According to HSE06@PBE, calcite-type aluminum orthoborate (+3% biaxial strain in the (0001) plane, other dimensions held) has a theoretical E_g of 7.61 eV.